{"formula": "monoclinic SnO2", "sg": "P2/m", "xc": "DFT-HSE06", "calculated electronic band gap [eV]": 1.44, "measured": "SnO2 (phase not stated): band gap 3.6 eV (bulk, approximate)"}
{"formula": "Ca2MnN3", "sg": "C2/c", "xc": "DFT-PBE", "ρ_calc [g/cm^3]": 2.59, "decomposition energy (negative if stable) [meV/atom]": 158, "atomization energy per atom [eV atom⁻¹]": 4.60}
{"formula": "orthorhombic VOF3", "sg": "Imm2", "xc": "HSE06+D3", "formation enthalpy [eV atom⁻¹]": -2.65}
{"formula": "MnCrO4", "sg": "Pca21", "xc": "r²SCAN+U", "calculated electronic band gap [eV]": 0.42}
{"formula": "cubic SrMgSn", "sg": "F-43m", "xc": "DFT-r2SCAN", "calculated minimum direct band gap [eV]": 1.36}
{"formula": "trigonal MgFe2O4", "sg": "P-3m1", "xc": "r²SCAN+rVV10", "net spin moment [μ_B/atom]": 0.00, "measured": "MgFe2O4 (spinel, Fd-3m): saturation moment per atom 0.157 μB"}
{"formula": "monoclinic NiMnF4", "sg": "P2", "xc": "r²SCAN+U", "ρ_calc [g/cm^3]": 4.38, "decomposition energy (negative if stable) [meV/atom]": 67}
{"formula": "Li2TeO4", "sg": "Cmmm", "xc": "r²SCAN+rVV10", "ρ_calc [g/cm^3]": 4.44, "atomization energy per atom [eV atom⁻¹]": 4.11, "measured": "Li2TeO4 (tetragonal, distorted inverse spinel, P4122): density 4.48 g/cm³ (measured density)"}